First-principles data

Pm-3m LaSn3(110) deposited on Cmcm Nb2B3(010) by r²SCAN+rVV10 => work of separation W_sep 2.91 J/m², shortest nearest-neighbor distance across the interface 2.56 Å, contact potential difference (CPD) 0.0436 eV
Mo0.25W0.75Te2/PtS2 vdW heterojunction by r²SCAN+rVV10 with HSE06 band edges => conduction band offset of Mo0.25W0.75Te2 with respect to PtS2 0.556 eV
Fm-3m NaCl(100) deposited on Fd-3m Ge(100), lattice match 3 by r²SCAN+rVV10 => work of separation W_sep 0.280 J/m², shortest nearest-neighbor distance across the interface 2.56 Å, interface dipole -0.923 eV
P212121 BaSiO3(001) with a Fm-3m Cu(100) overlayer by r²SCAN+rVV10 with HSE06 band edges (remark: this method failed a lab check: a barrier's change between two metals on one substrate) => n-SBH 2.48 eV, p-SBH 3.98 eV
P6/mmm TiB2(10-12) deposited on Fm-3m TaN(100) by r²SCAN+rVV10 => work of separation W_sep 4.42 J/m², shortest nearest-neighbor distance across the interface 2.10 Å, contact potential difference (CPD) 0.359 eV
I-42d AgInTe2(001) on I-42d CuGaSe2(110) by r²SCAN+rVV10 with HSE06 band edges => valence band offset of AgInTe2 with respect to CuGaSe2 0.262 eV, conduction band offset of AgInTe2 with respect to CuGaSe2 -0.305 eV
R-3m RbLuO2(10-14)/P21/c La2SiO5(100) heterojunction by r²SCAN+rVV10 with HSE06 band edges => valence band offset of RbLuO2 with respect to La2SiO5 0.581 eV, conduction band offset of RbLuO2 with respect to La2SiO5 -0.491 eV
MoS2/HfSe3 vdW heterojunction by r²SCAN+rVV10 with HSE06 band edges => conduction band offset of MoS2 with respect to HfSe3 0.498 eV
bilayer CoBr2 by r²SCAN+rVV10 => ideal work of separation 0.214 J/m², shear stiffness 10.3 GPa/nm, interlayer gap between outermost atomic planes 3.25 Å
ordered Ta0.75Nb0.25 (#123) by r²SCAN+rVV10 => D_calc 14.77 g/cm³, energy above the lowest-energy combination of other phases 5 meV per atom, cohesive energy (E_coh) 7.95 eV per atom, DOS(E_F) 1.26 per eV per atom
P4mm PbTiO3(100)/Fd-3m Si(110) heterojunction by r²SCAN+rVV10 with HSE06 band edges => valence band offset of PbTiO3 with respect to Si -1.89 eV, conduction band offset of PbTiO3 with respect to Si -0.148 eV
FeSbTe (P21/c) by r2SCAN => enthalpy of formation 0.02 eV per atom